With HSE06, we obtain for Se substituting for S (site 2 of 4) in HgZn2S2Te in P3m1 (6.25% Se) (remark: doubtful: the cells may differ in a second way, such as a distortion that only some of them made, so their differences needn't come from the stated change) a calculated widest gap near the Fermi level of 0.298 eV and a calculated gap between filled and empty levels of 0.298 eV.

Calculations on the Cu3 Ni2 Pt1(010) surface in Cm, monoclinic (6.5 Å thin film) with vdW-DF-C09 yield a magnetic moment of 0.1 μB/atom.

Calculations on tellurium at the chlorine position (Te_Cl) in Au1 Cl3 K4 in Pm-3m, cubic (sublattice concentration 1/12) with optB86b-vdW yield a calculated widest gap near the Fermi level of 2.938 eV and a calculated gap between filled and empty levels of 0.000 eV.

Calculations on a neutral vacancy on the copper sublattice (V_Cu) in Cu4 P2 Sc1 in P42/mnm, tetragonal (28-atom host supercell) with r2SCAN yield a density of states within about 0.4 eV of the Fermi level of 0.264 states/eV per atom.

Calculations on a neutral Mg vacancy (site 2 of 2) in Mg3Pt12Bi in P4/mmm (32-atom cell) with HSE06 yield a density of states within about 0.4 eV of the Fermi level of 0.565 states/eV per atom.

Calculations on Pd substituting for Pt in PtAg3 in P-6m2 (1 in 9) with r2SCAN+rVV10 (remark: doubtful: it includes the strain energy of another functional's geometry) yield a substitution energy of 0.0 eV.

With r2SCAN+SOC, we obtain for a neutral vacancy on the zinc sublattice (V_Zn) (next to 1 Ca, 4 Ir and 5 Zn) in Ca1 Ir4 Zn8 in I4/mmm, tetragonal (26-atom host supercell) a density of states within about 0.4 eV of the Fermi level of 0.396 states/eV per atom.

Calculations on the Ga4 La1 Ti2(100) surface in I4/mmm, tetragonal (10.3 Å thin film) with r2SCAN yield a work function of 4.3 eV.

With r2SCAN, we obtain for iridium at the nickel position (Ir_Ni) in Cu1 Ni1 Pd6 in P4/mmm, tetragonal (sublattice concentration 1/4) a lattice constant a of 3.849 Å, a lattice constant c of 7.661 Å, a mean distance from the doped site to its 12 nearest neighbours of 2.724 Å and a change in volume per atom of 0.723 %.

Calculations on the (110) surface of AuSb in Fm-3m (10.0 Å film) with HSE12s (remark: doubtful: it includes the strain energy of another functional's geometry) yield a surface energy of 0.6 J/m2.

With rSCAN, we obtain for Ir1 Rh1 Ti4 in P4/mmm, tetragonal a density of states within about 0.4 eV of the Fermi level of 0.527 states/eV per atom.

With vdW-DF3-opt1, we obtain for a neutral vacancy on the oxygen sublattice (V_O) (next to 2 Ru) in Ba3 Li1 O9 Ru2 in P-3m1, trigonal (30-atom host supercell) a density of states within about 0.4 eV of the Fermi level of 0.622 states/eV per atom.

Calculations on the Pb3 S1 Se1 Te1(100) surface in C2/m, monoclinic (19.5 Å thin film) with MS-B86bl (remark: doubtful: it includes the strain energy of another functional's geometry) yield a surface energy of 0.2 J/m2.

Calculations on Be1 Mn1 Te2 in Cm, monoclinic with SCAN+rVV10 (remark: not the ground state; doubtful: it includes the strain energy of another functional's geometry) yield an energy of mixing from BeTe and MnTe in the F-43m structure of 23.85 meV/atom.

Calculations on Bi substituting for Se (site 3 of 7) in TiMo3Se7Te in P1 (1 in 14) with HSEsol+SOC yield a density of states within about 0.4 eV of the Fermi level of 0.311 states/eV per atom.

Calculations on the trigonal Na3InCl6(0001) surface in P-31c, trigonal (12.4 Å thin film) with PBEsol yield a surface energy of 0.1 J/m2.

With r2SCAN, we obtain for a (110)-oriented film of calcium tin oxide (film thickness ~12 Å, plane indexed on the ordered lattice, Ba replacing the outermost Ca atoms) (remark: doubtful: the cells may differ in a second way, such as a distortion that only some of them made, so their differences needn't come from the stated change) an ionization potential of 4.4 eV.

Calculations on cesium at the barium position (Cs_Ba) (7-fold site) in As2 Ba2 Mg1 in Cmc21, orthorhombic (sublattice concentration 1/12) with r2SCAN yield a substitution energy of 2.8 eV.

Calculations on Si substituting for Ga in Ca3Cu7Ga2 in C2/m (1 in 6) with r2SCAN+SOC yield a density of states within about 0.4 eV of the Fermi level of 0.444 states/eV per atom.

With PBEsol, we obtain for Cu1 F6 Ni1 in R-3, rhombohedral a transverse speed of sound in a polycrystal of 2.766 km/s and an elastic Debye temperature of 408.2 K.

Calculations on a neutral vacancy on the hydrogen sublattice (V_H) (site 2 of 4) in F1 H4 Mn1 O5 P1 in P-1, triclinic (24-atom host supercell) with HSE06 (remark: doubtful) yield a calculated widest gap near the Fermi level of 2.485 eV.

Calculations on Cs1 Te4 in P21/c, monoclinic with HSE06 yield a calculated widest gap near the Fermi level of 1.038 eV and a calculated gap between filled and empty levels of 1.038 eV.

With PBEsol, we obtain for the Co1 Fe4(10-10) surface in P-3m1, trigonal (4.2 Å thin film) (remark: doubtful) a density of states within about 0.2 eV of the Fermi level of 1.389 states/eV per atom, a spin polarisation near the Fermi level of -8.43 % and a largest spin moment on one atom of 2.767 μB.

Calculations on B6 Co21 Ga2 in Fm-3m, cubic with PBEsol yield a density of states within about 0.4 eV of the Fermi level of 1.174 states/eV per atom, a spin polarisation near the Fermi level of -39.78 % and a largest spin moment on one atom of 1.557 μB.

Calculations on As1 Te1 U1 in P4/nmm, tetragonal with SCAN+rVV10 yield a calculated band gap of 0.0 eV. In the lab, As1 Te1 U1 (UGeTe type, I4/mmm) shows a band gap of 0 eV (metallic, no gap).

With SOGGA, we obtain for the (100) surface of IrGe in Pnma (13.9 Å film) (remark: doubtful: it includes the strain energy of another functional's geometry) a surface energy of 2.5 J/m2.

With HSE06+D3(BJ), we obtain for Si substituting for Ga (site 2 of 4) in In4Ga4SeTe7 in Pm (1 in 8) a calculated widest gap near the Fermi level of 0.334 eV and a calculated gap between filled and empty levels of 0.000 eV.

With r2SCAN, we obtain for the (110) surface of Y5Ag in P4/mmm (5.0 Å film) a surface energy of 0.9 J/m2.

Calculations on the Ir2 Ni1 O6(001) surface in P42/mnm, tetragonal (13.9 Å thin film) with HISS (remark: doubtful: it includes the strain energy of another functional's geometry) yield a surface energy of 1.5 J/m2.

Calculations on a neutral vacancy on the boron sublattice (V_B) (site 3 of 3) in B5 Ir3 Mo2 in Imm2, orthorhombic (50-atom host supercell) with rev-vdW-DF2 yield a density of states within about 0.4 eV of the Fermi level of 0.366 states/eV per atom.

With LAK, we obtain for gold at the platinum position (Au_Pt) in Mg2 Pd1 Pt1 in Cmmm, orthorhombic (Au doping level: 25%) a density of states within about 0.4 eV of the Fermi level of 0.260 states/eV per atom.

With r2SCAN, we obtain for Co1 Ge1 Zr2 in P21/m, monoclinic a volume of 18 Å³/atom.